Calculated properties

## orthorhombic tin(II) oxide carbodiimide (Pccn)
r2SCAN meta-GGA results
Sn-site Vzz: -25.1 ×10²¹ V/m²
(Vxx − Vyy)/Vzz at the Sn site: 0.24
C-site Vzz: -3.74 ×10²¹ V/m²
(Vxx − Vyy)/Vzz at the C site: 0.25
O-site Vzz: 2.03 ×10²¹ V/m²
(Vxx − Vyy)/Vzz at the O site: 0.93